DFT results

* SnCdGePAs [#1], Te_As center, 1/7 substitution: DFT-PBEsol substitution energy 0.15 eV